1. Fe3Ni4Pd in Cmmm, No. 65: WC (remark: doubtful: it includes the strain energy of another functional's geometry) mixing energy relative to Fe3Pd5 and Fe3Ni5 in the Cmmm structure 20.14 meV atom⁻¹